Computed values

1. Σ43 (335)[1-10] symmetric tilt grain boundary in fcc Cu, pulled along its normal at 0 K with the lateral lattice held, 44-site bicrystal 2.5 Å across at its narrowest with boundaries 12 Å apart: r2SCAN (remark: not checked against measurements; the cell's two boundaries interact) relative change in ideal tensile strength versus bulk loaded along the same direction in the primitive cell -23.1 %
2. Σ3 (112) symmetric tilt grain boundary about [11̄0] in b.c.c. W, pulled along its normal at 0 K with the lateral lattice held, 20-site bicrystal 2.7 Å across at its narrowest with boundaries 13 Å apart: RPBE (remark: not checked against measurements; too small to tell from the scatter between runs) relative change in ideal tensile strength versus bulk loaded along the same direction in the primitive cell -6.1 %